1. BaPdO₃ in C2/m: HSEsol (remark: doubtful) hole mass (harmonic mean over directions) 2.392 m_e
2. Ti3Pt3GeSi2 in Imm2, neutral Ge vacancy, 36-atom cell: HISS calculated widest gap near the Fermi level 0.288 eV, calculated gap between filled and empty levels 0.150 eV, largest spin moment on one atom 0.589 μB
3. Co4Zn in I4/m, (110) surface, 7.8 Å film: DFT (PBEsol) work function 4.5 eV
4. MnCuGa in P6₃/mmc, substitutional Ag impurity at the Cu site, sublattice concentration 1/12: r2SCAN meta-GGA (remark: doubtful: it includes the strain energy of another functional's geometry) substitution energy 0.6 eV
5. Ca₂RhPd₃Ge₄ in P4̄m2, neutral Pd vacancy defect (4-fold site), 40-atom supercell: HISS density of states within about 0.4 eV of the Fermi level 0.306 states/eV per atom
6. (112̄0)-oriented InGa₃BP₅ surface in R3m, 5.7 Å thick film: rev-vdW-DF2 (remark: doubtful: the cells may differ in a second way, such as a distortion that only some of them made, so their differences needn't come from the stated change) electron affinity 4.8 eV
7. (001)-oriented AgZn₄ surface in C2/m, 11.0 Å thick film: r2SCAN+SOC (remark: doubtful: it includes the strain energy of another functional's geometry) surface energy 0.9 J/m²
8. Cd₄Hg₄S₅Te₃ in Pm, substitutional Zn impurity at the Cd site (site 1 of 4), sublattice concentration 1/8: B3PW91 calculated gap between filled and empty levels 0.000 eV